| compound | symmetry | system | theory | result |
|---|---|---|---|---|
| Hf8Ni4AsP3 | Cm | - | r2SCAN+rVV10 | density of states within about 0.4 eV of the Fermi level 0.571 states/eV per atom |
| Ta4NbMo2C7 (tantalum niobium molybdenum carbide) | Cm | - | PBEsol | density of states within about 0.4 eV of the Fermi level 0.392 states/eV per atom |
| Sr2Rh4AgSn3 intermetallic | P-4m2 | - | WC | density of states within about 0.4 eV of the Fermi level 0.478 states/eV per atom |
| CaPt2AlGe (calcium platinum aluminum germanide) | P4/nmm | neutral Ca-on-Al antisite, 30-site supercell | r2SCAN+SOC | density of states within about 0.4 eV of the Fermi level 0.482 states/eV per atom |
| Sr3Sn4Sb (strontium tin antimonide) | I4/mcm | Sr-site Ba (11-fold site), 1-in-12 replacement | PBEsol | density of states within about 0.4 eV of the Fermi level 0.485 states/eV per atom |
| Ta3MoAsP3 | Amm2 | neutral Ta vacancy (next to 2 As and 4 P), 24-site supercell | r2SCAN+SOC | density of states within about 0.4 eV of the Fermi level 0.390 states/eV per atom |
| Sr2Rh3Sn intermetallic | R-3m | Sn-site Bi, 1-in-4 replacement | r2SCAN | density of states within about 0.4 eV of the Fermi level 0.581 states/eV per atom |
| GaSiTe4 | I-4 | Ga-site Zn, 1-in-8 replacement | r2SCAN | density of states within about 0.4 eV of the Fermi level 0.610 states/eV per atom |
| ZrCu7Al5 intermetallic | C2 | neutral Cu-on-Al antisite (next to 4 Al, 6 Cu and 2 Zr), 26-site supercell | r2SCAN | density of states within about 0.4 eV of the Fermi level 0.339 states/eV per atom |
| Mo3SnS4Se4 | P3m1 | S-site P (site 2 of 4), 1-in-12 replacement | rVV10 | density of states within about 0.4 eV of the Fermi level 0.308 states/eV per atom |
| Y8Sn5Bi intermetallic | I-4 | - | SCAN | density of states within about 0.4 eV of the Fermi level 0.647 states/eV per atom |
| Mg2PdAu4Zn intermetallic | P4/mmm | Au-site Hg, 1-in-16 replacement | HSE06 | density of states within about 0.4 eV of the Fermi level 0.248 states/eV per atom |
| ScPd5Te (scandium palladium telluride) | P4/mmm | - | optB88-vdW | density of states within about 0.4 eV of the Fermi level 0.438 states/eV per atom |
| HfNiGa intermetallic | P-62m | - | optB88-vdW | density of states within about 0.4 eV of the Fermi level 0.413 states/eV per atom |
| double perovskite Sr2CoMoO6 | I4/m | - | PBEsol | density of states within about 0.4 eV of the Fermi level 0.345 states/eV per atom; largest spin moment on one atom 2.590 μB |
| Y6BiO12 (yttrium bismuth oxide) | R-3 | O-site N (4-fold site), 8.33% N-doped | PBEsol | density of states within about 0.4 eV of the Fermi level 0.067 states/eV per atom |